Simulation summary

BaU2TiN5 (space group Immm) was studied in r²SCAN, where its largest local moment equals 1.17 μ_B, its magnetic polarization J equals 0.27 T, its magnitude of the spin polarization at the Fermi level equals 92 % and its magnetic energy difference ΔE = E_other − EFM (lowest-energy other order) equals 19 meV per magnetic atom.
PdCrTe2 (space group P-3m1) was studied in r²SCAN, where its largest local moment equals 3.43 μ_B, its magnetic polarization J equals 0.00 T, its magnitude of the spin polarization at the Fermi level equals 0.0 % and its magnetic energy difference ΔE = E_other − EFM (lowest-energy other order) equals -48 meV per magnetic atom.
LaCdFe2O6 (space group Pmc21) was studied in r2SCAN+U (remark: the magnetic order is undecided), where its largest local moment equals 3.72 μ_B, its magnetic polarization J equals 0.00 T, its magnitude of the spin polarization at the Fermi level equals 0.0 % and its magnetic energy difference ΔE = E_other − EFM (lowest-energy other order) equals -27 meV per magnetic atom.
Within r²SCAN, La2GaGe2 (space group Immm) is found to have a largest local moment of 0.05 μ_B, a magnetic polarization J of 0.03 T, a magnitude of the spin polarization at the Fermi level of 20 % and a magnetic energy difference ΔE = E_other − EFM (lowest-energy other order) of 1 meV per magnetic atom.
Within PBE, Fe5Co3 (space group Im-3m) is found to have a largest local moment of 2.74 μ_B, a magnetic polarization J of 2.33 T, a magnitude of the spin polarization at the Fermi level of 11 % and a magnetic energy difference ΔE = E_other − EFM (lowest-energy other order) of 172 meV per magnetic atom.
CaVN2 (space group P21/m) was studied in r²SCAN, where its largest local moment equals 0.47 μ_B, its magnetic polarization J equals 0.00 T and its magnetic energy difference ΔE = E_other − EFM (lowest-energy other order) equals -39 meV per magnetic atom.
CrVMoO7 (space group P-1) was studied in PBE, where its largest local moment equals 2.16 μ_B, its magnetic polarization J equals 0.00 T and its magnetic energy difference ΔE = E_other − EFM (lowest-energy other order) equals -24 meV per magnetic atom.
Within r²SCAN, Mn2RuPd4Pt5 (space group Cmmm) is found to have a largest local moment of 4.16 μ_B, a magnetic polarization J of 0.90 T, a magnitude of the spin polarization at the Fermi level of 7 % and a magnetic energy difference ΔE = E_other − EFM (lowest-energy other order) of 26 meV per magnetic atom.